DFT results

compound	space group	system	theory	result
zinc-blende SiGe	F-43m	+2.4% biaxial strain in the (110) plane, other dimensions held	DFT (r2SCAN)	energy relative to the unstrained cell 15.22 meV/atom; mean in-plane stress, positive in tension 4.647 GPa
cubic diamond (carbon)	-	(110) plane strained biaxially by +1.5%	DFT-LDA	energy relative to the unstrained cell 9.734 meV/atom; mean in-plane stress, positive in tension 18.31 GPa
In3GaN2As2	Cm	(010) plane strained biaxially by -0.5%	DFT (PBEsol)	energy relative to the unstrained cell 0.532 meV/atom; mean in-plane stress, positive in tension -0.871 GPa
RbKSb2S4	C2	(001) plane strained biaxially by +1.6%	PET-OMat-S+D3(BJ) (machine-learned potential)	energy relative to the unstrained cell 1.704 meV/atom; mean in-plane stress, positive in tension 0.541 GPa
zinc telluride (ZnTe)	P6_422	(11-20) plane strained biaxially by +1.2%	SevenNet-0+D3(BJ) (machine-learned potential)	energy relative to the unstrained cell 1.582 meV/atom; mean in-plane stress, positive in tension 0.821 GPa
Sc2AlN3	I4/mmm	(001) plane strained biaxially by +1%	MACE-MPA-0 (machine-learned potential)	energy relative to the unstrained cell 2.165 meV/atom; mean in-plane stress, positive in tension 3.164 GPa
HgO	P3221	+3% biaxial strain in the (11-20) plane	BLYP+D3	energy relative to the unstrained cell 10.82 meV/atom; mean in-plane stress, positive in tension 3.480 GPa
Zn7Se4S2Te	Cm	applied [001]–[010] shear of +1.8%	DFT (r2SCAN)	energy relative to the unstrained cell 0.959 meV/atom; shear stress 0.758 GPa
Cd2Hg2SeS2Te	Pm	+1% uniaxial strain along [010]	DFT (PBEsol)	energy relative to the unstrained cell 0.379 meV/atom; uniaxial stress, positive in tension 0.434 GPa
InGaAlN3	P3m1	-1% biaxial strain in the (11-20) plane	PET-OMat-S (machine-learned potential)	energy relative to the unstrained cell 2.783 meV/atom; mean in-plane stress, positive in tension -3.486 GPa
NaCuC2	P4/mmm	(110) plane strained biaxially by +2%	DFT (r2SCAN)	energy relative to the unstrained cell 9.858 meV/atom; mean in-plane stress, positive in tension 4.402 GPa
B2 iron monosilicide	-	(110) biaxial strain, ε∥ = +2%, ε⊥ = 0	DFT-LDA	energy relative to the unstrained cell 14.69 meV/atom; mean in-plane stress, positive in tension 11.15 GPa
InGaAl2N4	P-42m	(001) biaxial strain, ε∥ = +2%, ε⊥ = 0	DFT (r2SCAN)	energy relative to the unstrained cell 11.26 meV/atom; mean in-plane stress, positive in tension 7.589 GPa
Li2MgGeTe4	I-4	(001) plane strained biaxially by -1%	DFT-LDA	energy relative to the unstrained cell 0.466 meV/atom; mean in-plane stress, positive in tension -0.253 GPa
Ga5N3As2	R3m	+2% biaxial strain in the (10-10) plane	DFT (r2SCAN)	energy relative to the unstrained cell 8.679 meV/atom; mean in-plane stress, positive in tension 4.438 GPa
LiLa2CuO2S2	P-4m2	(100) biaxial strain, ε∥ = +1.6%, ε⊥ = 0	r2SCAN+D4	energy relative to the unstrained cell 5.031 meV/atom; mean in-plane stress, positive in tension 2.870 GPa